DFT results

Compound & Space group & System & Theory & Result \\
\hline
LaNi3Zn2 & P6/mmm & - & RPBE & energy of hydrogen adsorption with the revised Perdew–Burke–Ernzerhof (RPBE) functional -0.82 eV \\
LiCaAu$_{5}$(110) surface & I-4m2, #119 & - & RPBE & energy of hydrogen adsorption with the revised Perdew–Burke–Ernzerhof (RPBE) functional 0.18 eV \\
ScTaC(001) surface & Pmmn, #59 & - & RPBE & energy of hydrogen adsorption with the revised Perdew–Burke–Ernzerhof (RPBE) functional -0.74 eV \\
LaNi3In6 & Pmmn & (100) surface, slab: large & RPBE & energy of hydrogen adsorption with the revised Perdew–Burke–Ernzerhof (RPBE) functional -0.50 eV \\
Fe$_{3}$Ir$_{8}$(31-2) surface & C2/m, #12 & - & RPBE & energy of hydrogen adsorption with the revised Perdew–Burke–Ernzerhof (RPBE) functional -0.47 eV; energy of oxygen adsorption with the revised Perdew–Burke–Ernzerhof (RPBE) functional 0.21 eV; ΔE_H* − ΔE_O* (RPBE) -0.69 eV \\
Ba$_{4}$Zn(001) surface & I4/mmm, #139 & - & RPBE & energy of hydrogen adsorption with the revised Perdew–Burke–Ernzerhof (RPBE) functional -0.49 eV \\
Ba$_{4}$ZnSi$_{3}$(001) surface & Pmm2, #25 & - & RPBE & energy of hydrogen adsorption with the revised Perdew–Burke–Ernzerhof (RPBE) functional -0.39 eV \\
La2SnTe & I41/amd & - & RPBE & energy of hydrogen adsorption with the revised Perdew–Burke–Ernzerhof (RPBE) functional 0.15 eV \\